First-principles data

Formula & Symmetry & System & Functional & Remark & Result \\
\hline
rhombohedral LaAlO$_{3}$ & R$\bar{3}$c, rhombohedral & $\mathrm{Ta_{La}}$ defect & DFT (r2SCAN) & - & closest tantalum–oxygen distance, charge state +2 2.02 Å; off-center displacement of Ta (charge state +2) 0.57 Å; closest tantalum–oxygen distance, charge state +1 2.07 Å; off-center displacement of Ta (charge state +1) 0.81 Å; closest tantalum–oxygen distance, charge state 0 2.10 Å; off-center displacement of Ta (charge state 0) 0.79 Å \\
antiferroelectric PbZrO$_{3}$ & - & $\mathrm{Ta_{i}}$ defect & DFT (r2SCAN) & this charge state isn't settled & closest tantalum–oxygen distance, charge state +5 1.91 Å; closest tantalum–oxygen distance, charge state +3 1.91 Å; closest tantalum–oxygen distance, charge state -1 1.95 Å; closest tantalum–oxygen distance, charge state -2 2.02 Å \\